At the MS0 level, CaPdMnGe₂ (space group I-4m2) shows an electronic density of states near the Fermi level (within about 0.2 eV) of 0.414 states/eV per atom, an electron spin polarization in an energy window around E_F of 20.25 % and a maximum local spin moment of 3.776 Bohr magnetons. At the r²SCAN level, W₂MoCrC₄ (space group P-62m) shows a volume of 9.9 Å3/atom. At the MS0 level, the (100) surface of HfNb₂Si₂ (space group P4/mbm) (slab thickness = 6.8 Å) (remark: doubtful: it includes the strain energy of another functional's geometry) shows a surface energy γ of 2.71 J/m2. According to HSE06, the (100) surface of MgCd₂SSe₂ (space group Imm2) (slab thickness = 12.6 Å) has a calculated energy gap of 2.67 eV. At the PET-OMat-S (machine-learned potential) level, the (001) surface of Ta₅WMo₆ (space group Immm) (slab thickness = 6.8 Å) shows a surface energy γ of 2.67 J/m2. According to PBEsol, the neutral Ta vacancy (VTa) (8-fold site) in Ta₅BGe₃ (space group P6₃/mcm) (supercell size: 36 atoms) has an electronic density of states near the Fermi level (within about 0.4 eV) of 0.404 states/eV per atom. At the r²SCAN level, the neutral Al vacancy (VAl) (site 2 of 4) in TiAg₂Al₉ (space group P4/mmm) (supercell size: 48 atoms) shows a mean outward NN displacement Δr around the defect of -0.067 Å and a largest atomic shift in the host crystal of 0.204 Å. At the rev-vdW-DF2 level, Mg₃AgCu₂ (space group P4/mmm) (remark: doubtful: it includes the strain energy of another functional's geometry) shows a formation energy from the elements of -0.15 eV per atom.